Calculated properties

Calculations on N_O-Li_Ga in β-Ga2O3 (charge +2, at a 3-fold site of O and a 4-fold site of Ga, C1 symmetry, local vibrational mode: the 2nd highest of 3, an asymmetric O-N-O stretch) with r2SCAN meta-GGA (remark: its lab check passed, but had no case like this) yield a harmonic ¹⁴N → ¹⁵N isotope shift for the defect N atom of -20.5 cm^-1.
With r2SCAN with a full core hole, we obtain for an O atom (neighbours Ga at 1.89 Å (which has 5 O), Zn at 2.12 Å (5 O), In at 2.24 Å (6 O), In at 2.33 Å (6 O)) in amorphous 2:3:1 indium-gallium-zinc oxide (defect-free, quenched sample 3, 1 eV broadening, energy scale calibrated to ZnO's measured peak) (remark: such values missed their lab check; a learned potential made the glass) an E_onset (O K-edge, σ = 0.25 Mb) of 531.85 eV, an O K-edge XAS centroid (528–548 eV) of 538.31 eV, an O K-edge XAS peak position (1st of 2 peaks) of 533.2 eV and a position of the 2nd of 2 oxygen K-edge absorption peaks of 538.4 eV.
With PBE0-D3(BJ) on r2SCAN+rVV10 geometries, we obtain for the reaction Ge-Se + NH3 → Ge-NH2 + H-Se of one molecule with one Ge-Se bond in GeSe in the amorphous state (at one 2.5 Å bond picked for a low transition state, with the attacked Ge bonded to 2 Se, and the leaving Se to 2 Ge at an angle of 93° to the bond) (remark: the same calculation in r2SCAN+rVV10 missed its lab check on reaction energies; a learned potential made the glass; the attacked bond doesn't fully break) a reaction energy relative to the gas-phase molecule and the pristine glass (negative = exothermic) of 1.07 eV.
Calculations on a Ga atom (bonded to 4 N at 1.92 to 1.95 Å; 3.8 Å from the defect's centre; 6.2 Å into the GaN from the interface at the Ga face (0001) of GaN) at interstitial H (charge -1; 2.9 Å into the GaN from the interface at the Ga face (0001) of GaN) in a stack of Al0.25Ga0.75N coherently grown on (0001)-oriented GaN with PBEsol ΔSCF on HSE06 geometries (remark: atoms' shifts narrowly missed their lab check; one small model of the interface; the alloy is an ordered stand-in) yield a Ga 2p binding energy minus its average over interior sites of the GaN without the defect of -0.41 eV, a Ga 2p binding energy shift due to initial-state effects, relative to the line averaged over the GaN interior before the defect is introduced of -0.40 eV and a Ga 2p final-state shift vs. the average peak position in the interior of the pristine GaN of -0.01 eV.
Calculations on the TiCl4 + SiH3 → TiCl3 + SiH3Cl reaction with all species adsorbed on Si/Ti-terminated Ti5Si3(0001) with r2SCAN+rVV10//rev-vdW-DF2 (remark: this method puts whole depositions too far uphill; run without spin, with rev-vdW-DF2's change with spin added; the program warned about an electronic state) yield a reaction energy with each species adsorbed separately of -0.81 eV.
Calculations on the ligand transfer F* + TiCl4 → Cl* + TiFCl3, which hands Cl to a top Mg atom (originally bonded to 5 F) on MgF2(110) (1.58 nm² cell) with HSE06-D3(BJ)//r2SCAN+rVV10 (remark: r2SCAN+rVV10 missed its lab check on barriers; no saddle was found; the ligand ends on another atom) yield an intrinsic activation energy (relative to the adsorbed reactant) of 1.57 eV.
With rev-vdW-DF2, we obtain for an ordered monolayer of the alcohol C12H26O (R-OH → RO* + ½ H2, R = dodecyl) on (111) face of bare gold (5.49 molecules per nm², 2 per cell) (remark: this kind of calculation missed its lab check; such tilts were far too large; without the herringbone reconstruction) an average angle between the molecular tails and the surface normal of 22.5 degrees.
With HSE06 (relaxed in HSE06), we obtain for interstitial molecular O2 in amorphous In-Ga-Zn-O with In:Ga:Zn of 2:1:3 (at a site beside a void where it rests at charge 0 as a triplet O2 molecule, with O bonded to Zn at 2.28 Å, and O bonded to Zn at 2.19 Å) (remark: a learned potential made the glass; not checked against measurements, and a related check on crystals missed; one site in one model) a trap depth Ec − Et (-/2-) of 0.52 eV.
With rev-vdW-DF2, we obtain for the band of the rock of NH2 bonded to two Mo (mixed with the twist of NH2 bonded to two Mo; the lower in wavenumber of 2 such; one mode per cell) at the reacting site after the step NH3 → NH2* + H* (NH3 dissociates at a bond to H) on Mo(110) with O occupying threefold hollows at half-monolayer coverage, (2×1) (1.1 nm² cell) (remark: such values missed their lab check in r2SCAN+rVV10; the product may have lower forms) a harmonic vibrational frequency of 656 cm^-1.
With HSE06 hybrid DFT, we obtain for an As dangling bond (backed by two Ga and one In) with O in place of the As near the interface of Al2O3 on In0.5Ga0.5As(110) (1.0 Å into the In0.5Ga0.5As from interface 2, the lower (110) face of In0.5Ga0.5As against Al2O3) (remark: one site in one model; the defect moves or rebonds away from this site) a net magnetic moment (spin only) in charge state -1 of 1 Bohr magnetons, a nearest-neighbor distance of the O atom, to Ga, charge state -1 of 1.888 Å, an IAO partial charge on O (charge state -1) of -0.81 e and a largest Hirshfeld atomic magnetic moment, on In, in charge state -1 of 0.35 Bohr magnetons.
With PBEsol on r2SCAN+rVV10 geometries, we obtain for a free-standing (-111) slab of monoclinic (P21/c) ZrO2 with 6 cation layers (bare, doped with 2 Sm for Zr and 1 O vacancy per 44 Å² cell, dopants in the second cation layer) (remark: the same calculation in r2SCAN+rVV10 missed its lab check; includes a move of the O vacancy to the surface) an E_seg, energy with the dopants at the segregated site minus that with them at the film center of -0.506 eV per Sm.
With HSE06 hybrid DFT, we obtain for Li_i-N_O in α-quartz SiO2 (P3_221, #154) (charge -1, spin 1/2, about C1 symmetry, nucleus: O with 2 Si at 1.61 to 1.63 Å, 3.29 Å from the atom with the most spin) (remark: this charge is never the stable one) an atomic p spin population ρp (PAW sphere) of 0.008 electrons.
Calculations on aqueous HF with H3O⁺ cleaving the Si-O bond of Si(C(CH3)3)(OH)2-OSiH3 (low-k film or silane monolayer, cluster model) (3 further explicit waters, etchant at 1 mol/L, its parts already together, associative path) with ωB97M-V/SMD//B3LYP-D4 (remark: this method missed its lab check) yield a free energy of activation ΔG_act (25 °C, max. rise from reactants or any prior minimum) of 75.6 kJ mol⁻¹ and a log10 k (Eyring, per bond, k in s⁻¹, 25 °C, 1 M preassociated etchant) of -0.4.
With r2SCAN with HSE06 band edges, we obtain for Ag on Li's site in ferroelectric LiNbO3 (R3c) (in the growth that favours it most, with chemical potentials relative to the elements of 0 eV for Ag and -3.24 eV for Li) (remark: not checked against measurements) a formation energy at the VBM for charge state +4 of -5.40 eV, a formation energy at the VBM for charge state +3 of -4.20 eV, a formation energy at the VBM for charge state +2 of -2.86 eV, a formation energy at the VBM for charge state +1 of -1.01 eV, a formation energy at the VBM for charge state 0 of 0.97 eV and a defect formation energy at mid-gap of 0.97 eV.
Calculations on Bi diffusion along the Σ5 (310)[001] symmetric tilt grain boundary in fcc Rh with r2SCAN meta-GGA (remark: this method missed its lab check) yield a relative energy of substitutional Bi, referenced to the most stable Bi state there of 0.00 eV, an energy of the Bi–vacancy pair on the Rh lattice sites above the Bi ground-state configuration there of 0.46 eV and an energy difference between the Bi interstitial or interstitialcy and the most stable state of Bi there of 0.96 eV.
Calculations on the etch step (*Si)(*SiH)Si(OH)2 + HF(g) → (*SiH)SiF(OH)2 + *SiH (HF breaking the Si-Si back bond; once the site has reacted with 1 H2O) on Si(110) surface with each topmost Si atom bonded to one H atom (1.25 nm² cell) with HSE06-D3(BJ)//r2SCAN+rVV10 (remark: r2SCAN+rVV10 missed its lab check on barriers) yield an energy barrier from the adsorbed reactants to the transition state of 1.63 eV, a ΔETS vs. isolated reactants of 1.10 eV and a reverse barrier height of 2.90 eV.
With HSE06 on r2SCAN geometries, we obtain for InAlP2 (P-4m2) with 3.12% of the P sites occupied by Te (6.8×10²⁰ cm⁻³) (ordered alloy, periodic array of neutral dopants, at the undoped r2SCAN lattice, no spin-orbit coupling) (remark: this method missed its lab check) an optical mass for the same number of electrons added to the frozen bands of the undoped host of 0.430 m_e and an unscreened ħω_p (undoped host, rigid bands, same electron concentration) of 1.48 eV.
With PBE0-D3(BJ) on r2SCAN+rVV10 geometries, we obtain for the reaction La-O + NH3 → La-NH2 + H-O of one molecule with one La-O bond in La2O3 in the amorphous state (at one 2.36 Å bond picked as typical, with the attacked La bonded to 6 O, and the leaving O to 4 La at angles of 100°, 120° and 133° to the bond) (remark: barely checked against measurements; a learned potential made the glass; other bonds change too; probably about 0.2 eV too low, to judge by coupled cluster on molecules; the search is unsure in glasses with a metal; the attacked bond doesn't fully break; a higher saddle may lie on the way) a saddle-point energy (isolated molecule + pristine glass taken as zero) of 1.11 eV.
With LAK on r2SCAN geometries, we obtain for an O atom (bonded to 2 Ga and 1 Zn; 2.48 Å from the defect) at interstitial H (charge -1; as a hydroxyl; nearest metals Ga at 2.3 Å, Ga at 2.4 Å, In at 2.5 Å, Ga at 2.6 Å and In at 2.9 Å) in amorphous 1:2:1 indium-gallium-zinc oxide (remark: such values missed their lab check; a learned potential made the glass; metals trap two of the electrons, and in HSE06 such forms are almost never as stable as charge +1; includes a lasting rearrangement of the glass) an oxygen-17 quadrupolar coupling C_Q of 5.49 MHz.
Calculations on an O atom (bonded to 4 In; 3.86 Å from the defect) at interstitial H (charge -1; as a hydroxyl; nearest metals In at 2.6 Å, In at 2.7 Å, In at 2.7 Å, In at 2.9 Å and In at 2.9 Å) in In2O3 in the amorphous state with r2SCAN meta-GGA (remark: not checked against measurements; a learned potential made the glass; metals trap two of the electrons, and in HSE06 such forms are almost never as stable as charge +1; includes a lasting rearrangement of the glass; without the cell's charged background, about 0.2 eV higher per unit of positive charge; with the core hole its sign may differ) yield an initial-state contribution to the O 1s binding energy shift from the average over O atoms in the defect-free film of -0.35 eV and an O 1s binding energy shift in the initial-state approximation, relative to the same atom without the defect of -0.10 eV.
Calculations on GeTe (R3m, #160) (polar rhombohedral structure, in tension along [10-11], other stresses relaxed) with r2SCAN meta-GGA yield a volumetric strain at a tensile strain of 13.8% of 8.8 %, a volumetric strain at a tensile strain of 15% of 9.9 % and a volumetric strain at a tensile strain of 17.5% of 12.9 %.
With PBEsol + Landauer transport, we obtain for the (10-16) twin GB in TaN (WC prototype) (remark: the same calculation in r2SCAN missed its lab check on pure metals' clean boundaries; sensitive to the cell, as the crystal has few channels) a Sharvin-corrected specific resistance of 148 fΩ m², an average electron reflection coefficient of 82.7 % and an areal Landauer conductance of 0.005582 ×10¹⁵ S/m².
With r2SCAN+rVV10, we obtain for the reaction Hf-N + H2 → Hf-H + H-N of one molecule with one Hf-N bond in Hf2Si2O5N2 in the amorphous state (at one 2.01 Å bond picked for a low transition state, with the attacked Hf bonded to 3 O and 2 N, and the leaving N to 4 Hf at angles of 96°, 103° and 151° to the bond, with the molecule beside it, before it reacts) (remark: a learned potential made the glass) a Bader charge on the attacked Hf atom of 2.43 e, a q_Bader(leaving N) of -1.72 e, a partial charge (Bader) on the attacking H of the molecule of -0.06 e and a q_Bader(transferred H) of 0.02 e.
With r2SCAN meta-GGA, we obtain for a Ga atom (with a share of the trapped electrons; neighbours O at 1.89, 1.93 and 1.98 Å; nearest metal Ga at 2.54 Å; 1.55 Å from the defect) at an O vacancy (charge 0; the missing O was bonded to 2 Ga and 1 Zn; nearest metals Ga at 1.5 Å, Ga at 1.7 Å, Zn at 2.5 Å, Ga at 3.5 Å and Ga at 3.8 Å) in amorphous Ga-Zn oxide (Ga:Zn = 1:1) (remark: such values missed their lab check; a learned potential made the glass) a ⁷¹Ga NMR quadrupolar coupling parameter C_Q of 26.0 MHz and an electric field gradient asymmetry parameter of 0.76.